Computed values

DFT-r2SCAN predicts that TiRe2Os (Cmcm) has a magnetization M of 0.0 μ_B/atom.

DFT-r2SCAN gives Ca2BiVO6 (Cmc21) a magnetization M of 0.0 μ_B/atom.